With r²SCAN, we obtain for the (010) MgY<sub>2</sub>Te<sub>4</sub> surface (C2/m, monoclinic) (10.6 Å slab) a surface energy σ of 0.53 J/m2. Calculations on the (100) BaZn<sub>2</sub>AsSb surface (P4/nmm, tetragonal) (9.7 Å slab) with r²SCAN yield a surface energy σ of 0.50 J/m2. Calculations on the (110) surface of Nb5CrMn4 (P4/mmm) (8.6 Å film) with HSE06 (remark: doubtful: it includes the strain energy of another functional's geometry) yield a surface energy σ of 1.33 J/m2. Calculations on the (110) AuCu<sub>4</sub> surface (I4/m, tetragonal) (4.1 Å slab) with LDA (remark: doubtful: it includes the strain energy of another functional's geometry) yield a surface energy σ of 2.32 J/m2. When Cu0.8Au0.2 (alloy) is measured, the mean surface energy is 1.16 J/m² (1123 K). With BEEF-vdW, we obtain for the (010) ordered CdS<sub>0.6</sub>Se<sub>0.2</sub>Te<sub>0.2</sub> surface (Imm2, orthorhombic) (4.3 Å slab) (remark: doubtful: it includes the strain energy of another functional's geometry) a surface energy σ of 0.29 J/m2. With GGA-PBEsol, we obtain for the (001) LiBaGaP<sub>2</sub> surface (C2/m, monoclinic) (8.3 Å slab) a surface energy σ of 0.51 J/m2. Calculations on the (101) surface of LaCo2As2 (I4/mmm) (3.7 Å film) with optB86b-vdW (remark: doubtful: it includes the strain energy of another functional's geometry) yield a surface energy σ of 1.29 J/m2. Calculations on the (010) ZrAgAl surface (Cmcm, orthorhombic) (8.0 Å slab) with HISS (remark: doubtful: it includes the strain energy of another functional's geometry) yield a surface energy σ of 1.47 J/m2. Calculations on the (110) V<sub>2</sub>Ir<sub>3</sub>Al surface (P4/mmm, tetragonal) (7.9 Å slab) with r²SCAN yield a surface energy σ of 2.95 J/m2. Calculations on the (110) Fe<sub>2</sub>PtAu surface (P4/mmm, tetragonal) (3.8 Å slab) with SevenNet-l3i5 (machine-learned potential) yield a surface energy σ of 1.67 J/m2. Calculations on the (101) body-centered tetragonal elemental tin surface (I4/mmm, tetragonal) (15.4 Å slab) with r²SCAN+SOC yield a surface energy σ of 0.35 J/m2. In experiments on Sn (I41/amd), the mean surface energy is 0.685 J/m² (at the melting point). With HSE06, we obtain for the (001) surface plane of SrPo (strontium polonide) (Fm-3m, cubic) (13.5 Å slab) a surface energy σ of 0.27 J/m2.